{"compound": "InCuAsO4", "space_group": "#82", "system": "using the AgCuAsO4 cell parameters", "method": "PBEsol", "DOS within ~0.2 eV of E_F [states/eV per atom]": 0.222}
{"compound": "CsAcOSe", "space_group": "R3m", "method": "PBEsol", "remark": "doubtful", "harmonic mean of the directional hole effective masses [m_0]": 0.995}